When TiF4 adsorbed on bare Ir(111) (coverage 0.98 per nm², intact) is calculated with rev-vdW-DF2, the length of the shortest adsorbate-to-surface Ti-Ir bond is 2.51 Å.